Calculations on Mg₄HfPt₅ intermetallic (P4/mmm, No. 123) with r2SCAN yield a hyperbolic bandwidth of 0.00 eV and an average imaginary part of the interband relative permittivity (800–2500 nm) of 40.